First-principles data

At the r2SCAN+rVV10 level, the reaction HF(g) → F(surface) + 1/2 H2(g) on (010) face of orthorhombic NiSi (Pnma, b shortest), initially bare, with fluorine adsorbed at an areal density of 3.5 atoms nm⁻² (periodic surface cell, 1.13 nm² in area) (remark: not checked against measurements; the starting surface has a lower form) shows a mean reaction energy (from zero up to this coverage) of -1.85 eV.

According to rev-vdW-DF2, *MoO2F2 → *MoOF2 + *O over Mo(111) (remark: this method puts whole depositions too far uphill) has a reaction energy (each species adsorbed separately) of -0.03 eV.

According to RPBE + harmonic transition-state theory on rescaled r2SCAN geometries and vibrations, diffusion of interstitial oxygen in AlIr (Pm-3m, No. 221) (H2O and H2 partial pressures of 1 bar each, dilute-solution approximation, compound formation neglected) (remark: not checked against measurements; the real crystal is probably full of vacancies, unlike this ideal one) has a log10 of the permeability in atoms/(m s) (100 °C) of -27.9, a log10 of the permeability in atoms/(m s) (400 °C) of -6.4 and a log10 of the permeability in atoms/(m s) (800 °C) of 3.7.

According to DFT-LDA, monolayer HfSe2 sliding on monolayer ZrSe2 from the antiparallel AbC AcB to the antiparallel AbC BaC configuration (registry given bottom first, anions in caps, strained to a shared lattice constant a) (remark: not checked against measurements) has a lattice constant of 3.691 Å.

According to r2SCAN-D4//ωB97X-D3(BJ), the gas-phase ion-pair formation e⁻ + GaMe(OMe)2 → GaMe(OMe)⁺ + OCH3⁻ + e⁻ (remark: not checked against measurements) has a thermochemical threshold energy at 0 K of 8.90 eV.

At the PBE0-D3(BJ) on r2SCAN+rVV10 geometries level, the reaction Si-O + CH3OH → Si-OCH3 + H-O of one molecule with one Si-O bond in amorphous SiO2 (at one 1.63 Å bond picked as typical, with the attacked Si bonded to 4 O, and the leaving O to 2 Si at an angle of 126° to the bond) (remark: a learned potential made the glass) shows a calculated gap of the cell at Γ (before the molecule comes) of 8.25 eV, a calculated gap of the cell at Γ (with the molecule beside it, before it reacts) of 6.82 eV and a calculated gap of the cell at Γ (in the product) of 7.79 eV.

According to PBE0-D3(BJ) on r2SCAN+rVV10 geometries, the reaction Ti-O + H2O → Ti-OH + H-O of one molecule with one Ti-O bond in amorphous TiO2 (at one 1.92 Å bond picked for a low transition state, with the attacked Ti bonded to 5 O, and the leaving O to 3 Ti at angles of 105° and 114° to the bond) (remark: a learned potential made the glass) has a calculated gap of the cell at Γ (before the molecule comes) of 4.96 eV and a calculated gap of the cell at Γ (with the molecule beside it, before it reacts) of 4.98 eV.

According to DFT (PBEsol), TiO2:Al (rutile, 2 Al_Ti + 1 V_O in 16 f.u.) (epitaxial (110) film at 50% of the coherent strain on SnO2, lowest in energy of the configurations tested, space group Cm, referred to ideal rutile axes, a ≤ b) (remark: not checked against measurements; the rutile cell can't hold a distortion that may lower it; for one orientation of the dopants; undoped rutile TiO2 comes out much too soft; includes local shifts around the defects) has a mean polar displacement of Ti along a of 0.036 Å, a mean polar displacement of Ti along b of 0.036 Å and a mean polar displacement of Ti along c of 0.105 Å.

At the HSE06 hybrid DFT level, an O vacancy in a stack of monoclinic HfO2(010) sandwiched between Mo(110) electrodes (in m-HfO2, 6.2 Å from the outermost atomic plane of the electrode at interface 1, coordinated by 3 Hf, 9.4×10¹³ cm⁻²) (remark: one site in one model; only metastable here; not checked against measurements) shows a formation energy at the electrode's Fermi level (against O2 molecules) of 6.44 eV, a scavenging energy to move this site's O into the electrode (negative if favourable) (between the electrode's inner atoms) of 5.96 eV and an energy to move this site's O to the nearer interface (negative if favourable) of 2.03 eV.

According to r2SCAN-D4//ωB97X-D3(BJ), the gas-phase dissociative ionization e⁻ + Ru(dmbd)(CO)3 → Ru(dmbd)(CO)2⁺ + CO + 2 e⁻ (dmbd: 2,3-dimethylbutadiene) (remark: not checked against measurements) has a thermochemical threshold energy at 0 K of 8.88 eV.

At the RPBE level, an ordered alloy with Sb substituting for 1 of 16 Si atoms in Si (Fd-3m, No. 227) (charge-neutral Si15Sb cell with F-43m symmetry, sheared on the (111) plane in the [11-2] direction, remaining stresses relaxed to zero) shows a true shear stress (at 21% shear strain) of 5.58 GPa, a true shear stress (at 24.5% shear strain) of 6.23 GPa, a true shear stress (at 28% shear strain) of 6.53 GPa, a true shear stress (at 31.5% shear strain) of 6.60 GPa, a true shear stress (at 35% shear strain) of 6.55 GPa and a true shear stress (at 38.5% shear strain) of 6.49 GPa.

At the r2SCAN + harmonic transition-state theory level, diffusion of interstitial hydrogen in AlRh (Pm-3m, No. 221) (without tunneling correction) (remark: not checked against measurements) shows a ratio of deuterium's diffusivity to hydrogen's (100 °C) of 0.83, a ratio of deuterium's diffusivity to hydrogen's (400 °C) of 0.74 and a ratio of deuterium's diffusivity to hydrogen's (800 °C) of 0.72.

At the HSE06 band edges on the r2SCAN+rVV10 line-up level, a shorted capacitor of tetragonal (P4mm) BaTiO3 (001) between Rh-ended RhAl(001) electrodes (16 cation planes thick, ending in TiO2 below and BaO above, CsCl-type RhAl strained to fit the film, abrupt single-domain model, polarized toward the top interface, reached by spontaneous reversal from the opposite polarity) (remark: this method missed its lab check; the electrode is strained by up to 5.7%) shows an electron barrier (interface that the polarization points away from) of 0.71 eV, an electron barrier (interface that the polarization points toward) of 0.86 eV, a hole barrier (interface that the polarization points away from) of 2.63 eV and a hole barrier (interface that the polarization points toward) of 2.48 eV.

According to harmonic transition-state theory on RPBE//rev-vdW-DF2, the reaction SiFI3* → SiFI2* + I* on Si-terminated tetragonal MoSi2(112) has a log10 of the backward rate constant in s⁻¹ (300 °C, per site at unit coverages) of 8.4 and a log10 of the reaction probability per collision from the gas (300 °C) of 0.0.

At the HSE06 ΔSCF level, a Si atom (bonded to 1 H at 1.48 Å and 4 O at 1.69 to 1.81 Å; bonded to the added H; 2.6 Å into the amorphous SiO2 from the interface) at interstitial H (charge -1; 3.8 Å into the amorphous SiO2 from the interface) in a stack of (001)Si/SiO2 structure (model no. 2) (remark: atoms' shifts narrowly missed their lab check; one small model of the interface; the frozen core made Si's shifts 12% too large in test molecules) shows a core-level Si 2p binding-energy shift (relative to the same atom without the defect) of -2.13 eV.

At the r2SCAN meta-GGA level, germanium-doped silicon (Fd-3m) with a substitutional dopant concentration of 7.7×10²⁰ cm⁻³ (1.56 at.%) (periodic dopants in charge state q = 0, undoped lattice parameters from r2SCAN, w/o SOC) (remark: not checked against measurements) shows a dopant scattering potential for electrons (rms matrix element times cell volume, between states 0.58 Å⁻¹ apart and 0.04 eV from the band edge) of 12 eV Å³.

At the PBEsol + transition-state theory with r2SCAN vibrations level, a single Al vacancy at the Al-terminated I4/mmm-Al4Ca(101) surface (unreconstructed, termination with the lowest surface energy) (remark: the same calculation in r2SCAN missed its lab check on pure metals' adatoms; the barrier is too low for transition-state theory; this ideal face wouldn't be stable in equilibrium) shows a log10 of the defect's own diffusion coefficient in cm²/s at 300 °C (along [010]) of -2.2, a log10 of the surface mass-transport diffusivity δD in cm³/s at 100 °C (along [010], stoichiometric crystal) of -11.2, a log10 of the surface mass-transport diffusivity δD in cm³/s at 300 °C (along [010], stoichiometric crystal) of -10.2 and a log10 of the surface mass-transport diffusivity δD in cm³/s at 400 °C (along [010], stoichiometric crystal) of -9.9.

At the PBEsol (partly with r2SCAN force constants) + T-matrix and Boltzmann transport level, arsenic on the zinc site in GaInZnO4 (R3m, No. 160) (ordered structure, +3 charge state, defect concentration 1×10²⁰ cm⁻³, 300 K, RTA, electron-phonon scattering neglected) (remark: the same calculation in r2SCAN missed its lab check on dopants that give free carriers; the defect's scattering is probably a little low; the real, disordered material conducts heat much less well) shows a phonon frequency (below which 50% of the heat is carried) of 1.3 THz and a phonon mean free path (below which 50% of the heat is carried) of 310 nm.

According to harmonic transition-state theory on rev-vdW-DF2, ring opening of adsorbed cyclo[CCCHCHCH] to adsorbed CCHCHCHC on Si-terminated NiSi2(111) (remark: this method missed its lab check on barriers) has a log10 of the forward rate constant in s⁻¹ (200 °C) of -13.5, a log10 of the forward rate constant in s⁻¹ (300 °C) of -8.7 and a log10 of the forward rate constant in s⁻¹ (400 °C) of -5.3.

According to scalar-relativistic r2SCAN, an isolated pair of neutral Cd atoms (lowest electronic state found, relative to the separate atoms) (remark: not checked against measurements) has an interaction energy (1.4 Å apart) of 50.12 eV, an interaction energy (1.5 Å apart) of 33.13 eV, an interaction energy (1.6 Å apart) of 22.00 eV, an interaction energy (1.8 Å apart) of 9.717 eV, an interaction energy (2 Å apart) of 4.329 eV and an interaction energy (2.2 Å apart) of 1.907 eV.

According to r2SCAN + a Boltzmann size-effect model, L12 NbZn3 (Pm-3m) (averaged over orientations, single crystal with fully diffuse surfaces) (remark: not checked against measurements; its bulk resistivity comes from a calculation that missed its lab check) has a square-wire resistivity at 295 K (5 nm wide) of 40.9 μΩ cm, a square-wire resistivity at 295 K (10 nm wide) of 26.1 μΩ cm, a square-wire resistivity at 295 K (20 nm wide) of 18.6 μΩ cm and a square-wire resistivity at 295 K (50 nm wide) of 14.2 μΩ cm.

According to HSE06 hybrid DFT, wurtzite AlN alloyed with La at 16.7% of cation sites, with La filling contiguous (0001) planes in turn (fully relaxed Al40La8N48 supercell, single-domain) (remark: not checked against measurements) has an elastic constant C11 of 285 GPa, an elastic constant C12 of 118 GPa, an elastic constant C13 of 103 GPa, an elastic constant C33 of 279 GPa and an elastic constant C44 of 21 GPa.

According to B2GP-PLYP-D3(BJ)//ωB97X-D3(BJ), gaseous TiCp(OMe) (name: (cyclopentadienyl)(methoxo)titanium) (remark: not checked against measurements) has a vertical ionization energy of 6.00 eV and an adiabatic ionization energy of 5.90 eV.

At the rev-vdW-DF2 level, C out-diffusion at the Rh(111) surface (1.8 C nm⁻², initial state: lowest-energy site 2.15–4.3 Å deep, final state: lowest-energy site ≤ 2.15 Å deep) shows an overall barrier (without zero-point energy) of 2.18 eV, a zero-point correction to the barrier of 0 eV and a rate prefactor (300 °C) of 6.9e+12 s⁻¹.

According to rev-vdW-DF2//r2SCAN+rVV10, the etch step (*N)3Si(OH) + H2O(g) → (*N)2Si(OH)2 + *NH (H2O breaking the Si-N back bond, with a neighbouring group of the surface as the proton's relay) on amorphous Si3N4 with 4.3 NH2 and 4.3 NH per nm² (at the Si that starts bonded to O at 1.65, N at 1.74, N at 1.75 and N at 1.77 Å, whose 1.75 Å bond breaks, 1.16 nm² cell) (remark: not checked against measurements; one patch of a glass that a learned potential made; one site of one small amorphous model; the surface is metastable, as it has a lower form) has an adsorption energy before reaction (negative if bound) of -0.55 eV and a reaction energy (from the separated reactants to the product, at the best site found) of -0.64 eV.

At the PBEsol on HSE06 geometries level, interstitial oxygen in MgO (Fm-3m, No. 225) (charge +1, spin 1/2, about C2h symmetry, nucleus: Mg with 6 O at 1.97 to 2.12 Å, 2.12 Å from the atom with the most spin, mean of 2 alike) shows a quadrupole coupling eQVzz/h of ²⁵Mg of 2.10 MHz and a net spin on the atom (in its Voronoi cell) of 0.003 electrons.

According to rev-vdW-DF2, the elementary step TaCl3* + * → TaCl2* + Cl* on TaSi2(10-12) with Si termination (remark: this method missed its lab check; the saddle is mainly another motion than the bond's breaking) has an energy of the transition state relative to the gas-phase reactant of -3.88 eV.

At the B2GP-PLYP-D3(BJ)//ωB97X-D3(BJ) level, the gas-phase dissociative ionization e⁻ + SiH2MeCl → SiH2Me⁺ + Cl + 2 e⁻ (remark: not checked against measurements) shows a thermochemical threshold energy at 0 K of 12.02 eV.

At the optB88-vdW//rev-vdW-DF2 level, the ruthenium adatom on Ru(0001) with preadsorbed oxygen at an areal density of 9.8 O atoms/nm² (slab area 1.02 × 10⁻¹⁴ cm² per cell) (remark: the same calculation in rev-vdW-DF2 missed its lab check on clean surfaces; the layer rearranges into a higher form than its reference, and a lower one may exist) shows a formation energy (against Ru(s)) of 1.94 eV and a change in adsorption energy from the clean surface (positive if weaker) of 0.68 eV.

According to PBE0-D3(BJ)//ωB97X-D3(BJ), the gas-phase DEA channel Hf(SiH3)4 + e⁻ → Hf(SiH3)3 + SiH3⁻ (remark: not checked against measurements) has a thermochemical threshold energy at 0 K of 1.24 eV.

At the r2SCAN + Boltzmann transport with a constant mean free path level, D022 Pd3Nb (I4/mmm, No. 139) (r²SCAN geometry) (remark: this method missed its lab check; the bands' parts of the mean Hall coefficient nearly cancel, so unequal scattering could change even its sign) shows an ordinary weak-field Hall coefficient at 295 K (negative if electron-like) (field along a) of 0.579 ×10⁻¹⁰ m³/C, an ordinary weak-field Hall coefficient at 295 K (negative if electron-like) (field along c) of 0.030 ×10⁻¹⁰ m³/C and an ordinary weak-field Hall coefficient at 295 K (negative if electron-like) (averaged over directions) of 0.396 ×10⁻¹⁰ m³/C.

At the r2SCAN meta-GGA level, Hf0.5Zr0.5O2, tetragonal, S.G. P42/nmc, cation sites 6.25% Ge and 6.25% Ti (fully relaxed, single Hf14Zr14Ge2Ti2O64 SQS) (remark: not checked against measurements; the tetragonal cell is distorted, and is tetragonal only on average; the cell is held, and may deform if free) shows a mean optical permittivity of 4.92.